DFT-PBE predicts that Ge-site Sb (Sb_Ge) (site 1 of 3) in ordered Ge₁.₅Si₁.₅N₄ [Cc, no. 9] (site fraction 1/6) has a net μ_spin per cell of 0.944 Bohr magnetons and a max. atomic spin moment m_s of 0.127 Bohr magnetons.
WC gives BaPbSSe [R3m, no. 160] a calculated largest eigenvalue gap in the neighborhood of the Fermi level of 1.547 eV and a calculated HOMO-LUMO energy gap ΔE_HL of 1.547 eV.
DFT-r2SCAN gives the (11-20) surface plane of Ti₂VCN₂ [P3m1, no. 156] (d_slab = 4.4 Å) a density of electronic states g(E) within roughly 0.2 eV on either side of the Fermi level of 0.496 states/eV per atom.
DFT-r2SCAN gives the (001) surface of VW2Si6 [Immm] (4.8 Å film) a density of electronic states g(E) within roughly 0.2 eV on either side of the Fermi level of 0.849 states/eV per atom.
rev-vdW-DF2 gives the (110) surface of BiNbTe4 [Imma] (11.4 Å film) a WF of 5.12 eV.
PBE+D3(BJ) gives a nanosheet of ordered WS₁.₅Se₀.₅ [Cm, no. 8] (layer count 2) a cleaving energy of 0.59 J/m2.
PET-OMat-S (machine-learned potential) gives a sheet of Bi4TeS5 a ΔE_mix vs. isostructural 2D Bi₂Te₃ and 2D Bi₂S₃ of 46.05 meV per atom.
r2SCAN+rVV10 predicts that a neutral Be vacancy (V_Be) (site 2 of 3) in Be₃Ti [C2/m, no. 12] (36-atom simulation cell, Be-rich chemical potentials) (remark: doubtful: it includes the strain energy of another functional's geometry) has a formation energy of 1.64 eV.
DFT-PBEsol predicts that Sn-site Ta (Ta_Sn) in ordered Sn₀.₅Ge₀.₅ [R-3m, no. 166] (site fraction 1/14) has a ΔE_sub of 3.19 eV.
WC gives neutral antisite Si on the C sublattice (Si_C) (site 5 of 6) in SnSi₅C₆ [P3m1, no. 156] (pure-element reservoirs, 48-atom supercell) (remark: doubtful: it includes the strain energy of another functional's geometry) a formation energy of 3.71 eV.
HSE03 gives the (11-20) surface of Ga4AlP5 [R3m] (7.7 Å film) a valence band maximum below the vacuum level of 5.82 eV.
DFT-PBEsol predicts that a nanosheet of ordered HfSe₀.₂₅S₀.₇₅Te (remark: doubtful: it includes the strain energy of another functional's geometry) has a ΔE_mix vs. isostructural 2D HfSeTe and 2D HfSTe of 0.176 meV per atom.
PBE+D3(BJ) predicts that the (11-20) surface plane of CdBeSeTe [P3m1, no. 156] (d_slab = 6.2 Å) has an electron affinity (EA) of 3.60 eV.
r2SCAN+rVV10 predicts that the (010) surface plane of BaAg₂SnSe₄ [I222, no. 23] (d_slab = 11.6 Å) has a valence band maximum below the vacuum level of 5.57 eV.
DFT (LDA) predicts that MnFe₃ [Pm-3m, no. 221] (remark: doubtful) has a K_0 of 343 GPa.
DFT-PBEsol predicts that Cd3ZnTe2S2 [Cmm2] has a polycrystalline P-wave velocity of 3.751 km/s, a transverse acoustic velocity v_T in polycrystalline form of 1.805 km/s and an elastic Debye temperature θ_D of 199.8 K.
DFT-r2SCAN gives the (110) surface of KHg2 [Imma] (4.3 Å film) a density of electronic states g(E) within roughly 0.2 eV on either side of the Fermi level of 0.609 states/eV per atom.
DFT-r2SCAN predicts that Pb₃Sn₂GeP₆ [P31m, no. 157] has an average electron effective mass of 0.33 mₑ.
rSCAN predicts that the (10-10) surface plane of wurtzite gallium monoarsenide (d_slab = 13.8 Å) (remark: doubtful: it includes the strain energy of another functional's geometry) has a surface energy σ of 0.62 J/m2. Experiment gives GaAs (F-43m) a surface energy of 0.73 J/m² (single crystal, (110) face, indentation bend fracture).
DFT-r2SCAN gives a neutral Al vacancy (V_Al) (next to 1 As, 1 P and 2 Sb) in ordered AlP₀.₂As₀.₆Sb₀.₂ [P1, no. 1] (pure-element reservoirs, 30-atom supercell) a formation energy of 3.20 eV.
DFT-r2SCAN predicts that a neutral C vacancy (Vac_C) (site 8 of 10) in GaVC₂ [Cm, no. 8] (supercell size: 40 atoms) has a calculated largest eigenvalue gap in the neighborhood of the Fermi level of 0.444 eV and a calculated HOMO-LUMO energy gap ΔE_HL of 0.000 eV.
DFT-PBE gives a (101)-oriented film of Al₂Cu (thickness ≈ 8 Å, Ru substituted for the outermost Cu) a WF of 4.63 eV.
DFT-r2SCAN gives Se substituting for Br in K2PdBr4 [P4/mmm] (1 in 16) a net μ_spin per cell of 1 Bohr magnetons and a max. atomic spin moment m_s of 0.346 Bohr magnetons.
DFT-r2SCAN gives ordered In₀.₅Ga₀.₂₅Al₀.₂₅Sb [Pmm2, no. 25] (remark: doubtful: it includes the strain energy of another functional's geometry) a formation energy per atom of -0.24 eV/atom.
rev-vdW-DF2 gives Te-site Bi (Bi_Te) in WSeTe [Pnnm, no. 58] (site fraction 1/8) a calculated largest eigenvalue gap in the neighborhood of the Fermi level of 0.525 eV and a calculated HOMO-LUMO energy gap ΔE_HL of 0.000 eV.
DFT-PBE predicts that the (110) surface of Ru2PtNi [P4mm] (9.5 Å film) has an average nearest-neighbor distance of 2.558 angstrom, a slab thickness between the outermost nuclei of 7.639 angstrom and a shortest interatomic distance d_min of 2.505 angstrom.
DFT-PBE gives Sr₂CrVO₆ [Fm-3m, no. 225] (remark: doubtful: the moment doesn't fit the electron count, so bands are partly filled on this k-mesh) a max. atomic spin moment m_s of 2.284 Bohr magnetons.
DFT-PBEsol gives the (10-11) surface of Ni3Au2 [R-3m] (9.4 Å film) a surface energy σ of 1.51 J/m2.
LAK predicts that the (10-10) surface plane of dilithium hexafluorozirconate [P-31m, no. 162] (d_slab = 8.6 Å) has an electron affinity (EA) of 1.81 eV.
DFT-PBE gives RuNiAl₂ [Fm-3m, no. 225] a density of electronic states g(E) within roughly 0.4 eV on either side of the Fermi level of 0.363 states/eV per atom.
PBE+SOC predicts that NbZrZn2 [Cmm2] has a density of electronic states g(E) within roughly 0.4 eV on either side of the Fermi level of 0.713 states/eV per atom.
DFT-r2SCAN predicts that Na-site Mg (Mg_Na) in NaSrIn₃P₄ [P-43m, no. 215] (site fraction 1/4) has a ΔE_sub of -0.77 eV.